First-principles data

When CaC2-type LaC<sub>2</sub> is calculated with PBEsol, the ρλ figure of merit for basal-plane transport is 13.86 10⁻¹⁶ Ω m² and the ρλ along the c-axis is 9.753 10⁻¹⁶ Ω m². When TiAgIr2 [P4/mmm] is calculated with PBEsol, the ρλ figure of merit for basal-plane transport is 8.946 10⁻¹⁶ Ω m² and the ρλ along the c-axis is 13.26 10⁻¹⁶ Ω m². We ran PBE on hexagonal TaB<sub>2</sub> (external pressure of 2 GPa) and found that its ρλ figure of merit for basal-plane transport is 5.900 10⁻¹⁶ Ω m² and its ρλ along the c-axis is 5.578 10⁻¹⁶ Ω m². We ran PBE on NiAs-type BiPt [P6<sub>3</sub>/mmc, no. 194] and found that its ρλ figure of merit for basal-plane transport is 9.089 10⁻¹⁶ Ω m² and its ρλ along the c-axis is 12.12 10⁻¹⁶ Ω m². We ran r2SCAN on WP [P-6m2, no. 187] and found that its ρλ figure of merit for basal-plane transport is 12.28 10⁻¹⁶ Ω m² and its ρλ along the c-axis is 8.328 10⁻¹⁶ Ω m². When TaVC2 [R-3m] is calculated with PBEsol, the ρλ figure of merit for basal-plane transport is 8.675 10⁻¹⁶ Ω m² and the ρλ along the c-axis is 11.17 10⁻¹⁶ Ω m². When alpha-Zr is calculated with PBEsol, the ρλ figure of merit for basal-plane transport is 14.97 10⁻¹⁶ Ω m² and the ρλ along the c-axis is 9.709 10⁻¹⁶ Ω m². We ran PBEsol on TiMo<sub>2</sub> [I4/mmm, no. 139] and found that its ρλ figure of merit for basal-plane transport is 5.992 10⁻¹⁶ Ω m² and its ρλ along the c-axis is 14.22 10⁻¹⁶ Ω m². We ran PBE on tetragonal CsO<sub>2</sub> [I4/mmm, no. 139] (external pressure of 1.5 GPa) and found that its ρλ figure of merit for basal-plane transport is 23.18 10⁻¹⁶ Ω m² and its ρλ along the c-axis is 8.056 10⁻¹⁶ Ω m². We ran PBE on BaAu<sub>2</sub> [P6/mmm, no. 191] and found that its ρλ figure of merit for basal-plane transport is 20.64 10⁻¹⁶ Ω m² and its ρλ along the c-axis is 38.09 10⁻¹⁶ Ω m². We ran PBE+D3(BJ) on CdI2-type TiTe<sub>2</sub> and found that its ρλ figure of merit for basal-plane transport is 16.06 10⁻¹⁶ Ω m², its ρλ along the c-axis is 47.46 10⁻¹⁶ Ω m², its Hill-averaged Poisson ratio is 0.230, its speed of sound (longitudinal, polycrystalline) is 3.437 km/s, its aggregate shear-wave velocity V<sub>S</sub> is 2.036 km/s and its elastic Debye temperature θ<sub>D</sub> is 229.2 K. We ran PBE on NbTiC<sub>2</sub> [P4/mmm, no. 123] and found that its ρλ figure of merit for basal-plane transport is 9.788 10⁻¹⁶ Ω m² and its ρλ along the c-axis is 9.469 10⁻¹⁶ Ω m². When CoRhAl<sub>2</sub> [P4/mmm, no. 123] is calculated with PBEsol, the ρλ figure of merit for basal-plane transport is 17.94 10⁻¹⁶ Ω m² and the ρλ along the c-axis is 16.08 10⁻¹⁶ Ω m². When RuIrCuNi [P4mm, no. 99] (in the RuIrCuAl lattice) is calculated with PBEsol, the ρλ figure of merit for basal-plane transport is 6.109 10⁻¹⁶ Ω m² and the ρλ along the c-axis is 14.12 10⁻¹⁶ Ω m². When body-centered tetragonal In is calculated with PBE, the ρλ figure of merit for basal-plane transport is 7.314 10⁻¹⁶ Ω m² and the ρλ along the c-axis is 7.872 10⁻¹⁶ Ω m². We ran PBE on Sr<sub>2</sub>N [R-3m, no. 166] and found that its ρλ figure of merit for basal-plane transport is 26.07 10⁻¹⁶ Ω m² and its ρλ along the c-axis is 201.0 10⁻¹⁶ Ω m². We ran PBE on CuAl3 [I4/mmm] and found that its ρλ figure of merit for basal-plane transport is 6.034 10⁻¹⁶ Ω m² and its ρλ along the c-axis is 6.898 10⁻¹⁶ Ω m². When AlWCO [P3m1, no. 156] is calculated with PBEsol, the ρλ figure of merit for basal-plane transport is 12.34 10⁻¹⁶ Ω m² and the ρλ along the c-axis is 22.65 10⁻¹⁶ Ω m². We ran PBE on MoVC [P3m1, no. 156] (in the TaVC lattice) and found that its ρλ figure of merit for basal-plane transport is 11.12 10⁻¹⁶ Ω m² and its ρλ along the c-axis is 8.780 10⁻¹⁶ Ω m². When AlB2-type NbB<sub>2</sub> [P6/mmm, no. 191] (external pressure of 10 GPa) is calculated with PBE, the ρλ figure of merit for basal-plane transport is 5.998 10⁻¹⁶ Ω m² and the ρλ along the c-axis is 5.784 10⁻¹⁶ Ω m². We ran PBEsol on AuCuCoSn [P3m1, no. 156] and found that its ρλ figure of merit for basal-plane transport is 11.92 10⁻¹⁶ Ω m² and its ρλ along the c-axis is 15.77 10⁻¹⁶ Ω m². We ran PBEsol on Lu [P63/mmc] and found that its ρλ figure of merit for basal-plane transport is 13.49 10⁻¹⁶ Ω m² and its ρλ along the c-axis is 5.814 10⁻¹⁶ Ω m². We ran PBEsol on IrRh2Al [P4/mmm] and found that its ρλ figure of merit for basal-plane transport is 6.305 10⁻¹⁶ Ω m², its ρλ along the c-axis is 8.597 10⁻¹⁶ Ω m², its Hill-averaged Poisson ratio is 0.285, its speed of sound (longitudinal, polycrystalline) is 5.807 km/s, its aggregate shear-wave velocity V<sub>S</sub> is 3.182 km/s and its elastic Debye temperature θ<sub>D</sub> is 442.7 K. We ran PBEsol on TaRhIr<sub>2</sub> [P4/mmm, no. 123] (in the TaRhCo<sub>2</sub> lattice) and found that its ρλ figure of merit for basal-plane transport is 9.917 10⁻¹⁶ Ω m² and its ρλ along the c-axis is 11.07 10⁻¹⁶ Ω m². When AlC<sub>2</sub> [P6/mmm, no. 191] (in the AlB<sub>2</sub> lattice) is calculated with PBE, the ρλ figure of merit for basal-plane transport is 3.129 10⁻¹⁶ Ω m² and the ρλ along the c-axis is 7.218 10⁻¹⁶ Ω m². When ZrSeTe [P3m1, no. 156] is calculated with PBE+D3(BJ), the ρλ figure of merit for basal-plane transport is 34.99 10⁻¹⁶ Ω m² and the ρλ along the c-axis is 187.8 10⁻¹⁶ Ω m². We ran PBE on Hf<sub>2</sub>CuAl [P3m1, no. 156] and found that its ρλ figure of merit for basal-plane transport is 13.38 10⁻¹⁶ Ω m² and its ρλ along the c-axis is 26.20 10⁻¹⁶ Ω m². When AlB2-type ScB2 [P6/mmm] (at 3 GPa) is calculated with PBE, the ρλ figure of merit for basal-plane transport is 9.298 10⁻¹⁶ Ω m² and the ρλ along the c-axis is 11.41 10⁻¹⁶ Ω m². When CoCuAl [I4mm, no. 107] is calculated with PBEsol, the ρλ figure of merit for basal-plane transport is 12.29 10⁻¹⁶ Ω m², the ρλ along the c-axis is 11.01 10⁻¹⁶ Ω m², the Hill-averaged Poisson ratio is 0.300, the speed of sound (longitudinal, polycrystalline) is 6.253 km/s, the aggregate shear-wave velocity V<sub>S</sub> is 3.341 km/s and the elastic Debye temperature θ<sub>D</sub> is 491.8 K. We ran LDA on PtTe<sub>2</sub> [P-3m1, no. 164] and found that its ρλ figure of merit for basal-plane transport is 13.98 10⁻¹⁶ Ω m² and its ρλ along the c-axis is 16.73 10⁻¹⁶ Ω m². We ran PBEsol on NbSiC<sub>2</sub> [R3m, no. 160] and found that its ρλ figure of merit for basal-plane transport is 14.73 10⁻¹⁶ Ω m² and its ρλ along the c-axis is 12.12 10⁻¹⁶ Ω m². We ran PBEsol on TiTaRu2 [P4/mmm] and found that its ρλ figure of merit for basal-plane transport is 10.52 10⁻¹⁶ Ω m² and its ρλ along the c-axis is 7.737 10⁻¹⁶ Ω m².